Computed values

Formula & Symmetry & Case & Functional & Remark & Result \\
\hline
orthorhombic WReMoNbS$_8$ & Pmm2, orthorhombic & +2% biaxial strain in the (010) plane & r2SCAN+rVV10 & - & density of states within about 0.4 eV of the Fermi level 0.304 states/eV per atom \\
trigonal ordered AlAs$_{0.5}$Sb$_{0.5}$ & P3m1, trigonal & - & DFT (PBE) & - & lowest optical phonon at the zone centre (negative if imaginary) 55.84 cm⁻¹ \\
tetragonal barium titanate & - & +2.4% uniaxial strain along [001] & rigid-ion Morse (force field) & doubtful & energy relative to the unstrained cell 2.860 meV/atom; uniaxial stress, positive in tension 2.899 GPa \\
monoclinic GaInSc$_4$N$_6$ & Pm, monoclinic & - & DFT (PBEsol) & - & bulk modulus 205 GPa \\
Lu4ScGaAl2O12 & R3 & +1.2% uniaxial strain along [1-100] & DFT (PBEsol) & - & volume 11.5 Å³/atom \\
tetragonal CdPbS$_2$ & I4/mcm, tetragonal & at 3 GPa & r2SCAN meta-GGA & - & volume 21.7 Å³/atom \\
tetragonal Ni$_3$Co$_2$Si$_{10}$ & I4/mmm, tetragonal & -2.25% biaxial strain in the (001) plane, other dimensions held & DFT (PBEsol) & - & computed band gap 0.00 eV \\
tetragonal ordered Cs$_{0.5}$Rb$_{0.5}$BaCl$_3$ & P4/mmm, tetragonal & - & PET-OMAD-S+D3(BJ) (machine-learned potential) & - & volume 40.2 Å³/atom \\
orthorhombic WCoP & Pnma, orthorhombic & - & DFT (PBEsol) & - & longest distance from Co to its first shell of neighbours 2.305 Å \\
B2 WTa & - & - & PET-OMAD-S (machine-learned potential) & - & volume 16.5 Å³/atom \\
KLiTaNbO6 & R3 & - & HSE06@PBE & - & computed band gap 4.59 eV \\
tetragonal AgPtZr$_2$ & P4/mmm, tetragonal & - & r2SCAN meta-GGA & - & density of states within about 0.2 eV of the Fermi level 0.937 states/eV per atom; mean Fermi velocity 3.951 10⁵ m/s \\
B1 lanthanum monosulfide & - & - & r2SCAN meta-GGA & - & density of states within about 0.2 eV of the Fermi level 0.553 states/eV per atom; mean Fermi velocity 7.242 10⁵ m/s; shear modulus (Hill average) 42.07 GPa; Young's modulus (Hill average) 108.3 GPa; elastic constant C11 203.5 GPa; elastic constant C12 25.89 GPa \\
monoclinic YCuCl$_4$ & P2/m, monoclinic & - & PET-OMAD-S+D3(BJ) (machine-learned potential) & - & lowest optical phonon at the zone centre (negative if imaginary) -65.72 cm⁻¹ \\
tetragonal ZnSbCoO$_4$ & P4$_3$22, tetragonal & - & r2SCAN meta-GGA & - & magnetic moment 0.39 μB/atom \\
GeSi5 & P3m1 & +1.5% biaxial strain in the (0001) plane & DFT (PBEsol) & - & volume 20.9 Å³/atom \\
orthorhombic AlGa$_5$P$_6$ & C222, orthorhombic & -1.2% biaxial strain in the (001) plane & r2SCAN meta-GGA & without LO-TO splitting & highest zone-center phonon 455 cm-1 \\
orthorhombic ordered Ge$_{0.3}$Si$_{0.7}$ & Imm2, orthorhombic & +1.5% biaxial strain in the (001) plane & r2SCAN meta-GGA & - & hole mass (harmonic mean over directions) 0.174 m_e; energy relative to the unstrained cell 4.922 meV/atom; mean in-plane stress, positive in tension 2.467 GPa \\
thortveitite-type In2Ge2O7 & C2/m & +5.4% shear strain between [100] and [010] & MACE-MPA-0 (machine-learned potential) & - & energy relative to the unstrained cell 5.572 meV/atom; shear stress 2.416 GPa \\
rhombohedral CSi$_7$ & R3, rhombohedral & +0.8% biaxial strain in the (0001) plane & DFT (PBE) & - & computed band gap 0.00 eV \\
trigonal Al$_{12}$CuAgIr$_2$ & P3m1, trigonal & at 10 GPa & r2SCAN meta-GGA & - & change in volume -8.771 % \\
LiSbS2 & R-3m & - & RPBE & - & electron effective mass 0.29 m_e \\
trigonal ordered Hf$_{0.5}$Zr$_{0.5}$O$_2$ & P-3m1, trigonal & +4.5% shear strain between [1-100] and [11-20] & HSE06@PBE & - & computed smallest direct gap 6.189 eV \\
CoPtPdNi & Pm & -1% biaxial strain in the (001) plane & DFT (PBEsol) & - & magnetic moment 0.81 μB/atom \\